Calculated properties

Task: estimate the PBE+D3(BJ) result for HfZrS2Se2 in P-3m1 (+2% biaxial strain in the (0001) plane).
Answer: theoretical bandgap energy 0.3 eV

Task: estimate the r2SCAN meta-GGA result for Sn2ZrPb3O9 in Pmm2, orthorhombic (under biaxial strain of -0.5% in the (001) plane).
Answer: theoretical bandgap energy 2.5 eV

Q: What does DFT (PBE) give for Sn2AuAg5 in Pm, monoclinic (with the lattice vectors of Ag5CuSn2)?
A: The theoretical bandgap energy is 0.0 eV.

Task: estimate the DFT (PBEsol) result for WRb2O4 in C2/m, monoclinic (under biaxial strain of +0.75% in the (001) plane).
Answer: theoretical bandgap energy 4.6 eV

Task: estimate the HSE06@PBE result for ordered Ga0.75Al0.25As in Cm, monoclinic (under biaxial strain of -4.5% in the (010) plane).
Answer: theoretical bandgap energy 0.9 eV
In experiments on Ga0.75Al0.25As (alloy, F-43m), the band gap is 1.81 eV (film, 300 K, direct, reflectivity).

Task: estimate the HSE06 hybrid DFT result for chalcopyrite GaCuSe2 (-1% uniaxial deformation along [001]).
Answer: theoretical bandgap energy 1.4 eV
In experiments on unstrained GaCuSe2 (I-42d), the band gap is 1.68 eV (bulk).

Task: estimate the DFT (PBEsol) result for Ga2InP2As in Imm2, orthorhombic (-1.2% uniaxial deformation along [100]).
Answer: theoretical bandgap energy 0.6 eV

Task: estimate the DFT (PBEsol) result for ScCrF5 in Immm, orthorhombic (remark: doubtful: the gap is so narrow that the bands may be crossed or inverted).
Answer: theoretical bandgap energy 0.1 eV